Simulation summary

PET-OMat-S (machine-learned potential) predicts that B20 CoGe (-0.75% (111) biaxial strain) has a ΔE vs. the undeformed cell of 1.315 meV per atom and a mean in-plane stress σ∥ (positive = tensile) of -2.251 GPa.
PET-OMat-S (machine-learned potential) predicts that FeCo₄Cu₃ [Pmmm] (+3% (100) biaxial strain, out-of-plane dimension fixed) has a ΔE vs. the undeformed cell of 21.28 meV per atom and a mean in-plane stress σ∥ (positive = tensile) of 9.266 GPa.
r2SCAN gives KNa2YCl6 [R3] (-1.5% biaxial strain in the (0001) plane) a ΔE vs. the undeformed cell of 1.485 meV per atom and a mean in-plane stress σ∥ (positive = tensile) of -0.504 GPa.
PBEsol predicts that CuHg2AlSe4 [Cm] (+2% uniaxial strain along [001], other dimensions held) has a ΔE vs. the undeformed cell of 1.965 meV per atom and a uniaxial stress (tension positive) of 1.308 GPa.
PBEsol predicts that Ba₂AgSbO₆ [I4/m] (+2.4% [001] uniaxial strain) has a ΔE vs. the undeformed cell of 1.899 meV per atom and a uniaxial stress (tension positive) of 1.757 GPa.
PBEsol predicts that Cu3AgGa2Al2Te8 [C2] (-0.8% biaxial strain in the (001) plane) has a ΔE vs. the undeformed cell of 1.113 meV per atom and a mean in-plane stress σ∥ (positive = tensile) of -0.781 GPa.
MACE-MPA-0 (machine-learned potential) gives BaLuCuFeO₅ [P4mm] (+1.5% strain along [110], no Poisson relaxation) (remark: not the ground state) a ΔE vs. the undeformed cell of 2.743 meV per atom and a uniaxial stress (tension positive) of 4.329 GPa.
PET-OMAD-S (machine-learned potential) predicts that CsCuAs [C2/m] (-1.5% (100) biaxial strain) has a ΔE vs. the undeformed cell of 2.405 meV per atom and a mean in-plane stress σ∥ (positive = tensile) of -0.885 GPa.